compound	case	functional	remark	result
Si(100)-(2×1) with two H per dimer, one on each dimer atom	reaction MoO2Cl2 → MoO2Cl* + Cl* (opening one of the surface's Si-Si bonds), 1.18 nm² periodic slab model	r2SCAN+rVV10	this method missed its lab check on barriers; a lower path may exist; a lower, reacted state exists; a spin crossing wasn't calculated; other bonds change too	activation barrier from the adsorbed state 1.19 eV
α-cristobalite SiO2(101) with a surface F concentration of 4.9 × 10¹⁴ atoms/cm²	etch step (*O)3SiF + CHF3(g) → (*O)2SiF2 + *OCHF2 (CHF3 breaking the Si-O back bond), lateral cell size: 1.63 nm²	RPBE//r2SCAN+rVV10	r2SCAN+rVV10 missed its lab check on barriers	activation energy from the adsorbed state 2.97 eV; ΔE_TS vs. isolated reactants 3.10 eV; backward barrier 1.53 eV; effective activation energy E_a,eff (greatest rise from any state to any later state) 3.10 eV